First-principles data

1. Ni5SiAs (No. 123): DFT (LDA) density of states within about 0.4 eV of the Fermi energy 0.541 states/eV per atom
2. Ni6Co2FeMn (No. 11): DFT-PBEsol density of states within about 0.4 eV of the Fermi energy 1.082 states/eV per atom, spin polarisation of the electronic states near the Fermi level -39.05 %, max. atomic spin moment m_s 3.009 μ_B, ΔH_mix relative to MnFe3Ni6 (P21/m) and MnCo3Ni6 (P21/m) -3.299 meV per atom
3. AlNiCoNb (No. 216), neutral point defect V_Ni, periodic cell with 32 atoms: DFT-PBEsol density of states within about 0.4 eV of the Fermi energy 0.872 states/eV per atom, spin polarisation of the electronic states near the Fermi level -15.65 %, total magnetization of the cell 6.25 μ_B, max. atomic spin moment m_s 0.853 μ_B
4. MgPt12Ga3 (P4/mmm), neutral Ga vacancy (site 1 of 2), 32-atom cell: DFT-PBEsol density of states within about 0.4 eV of the Fermi energy 0.701 states/eV per atom